Computed values

Calculations on PtHfSi in F4̄3m with r²SCAN yield a bulk modulus K of 174 GPa.

Calculations on Nb₂Te in P4/nmm with r²SCAN+rVV10 yield a formation energy from the elements of -0.3 eV/atom.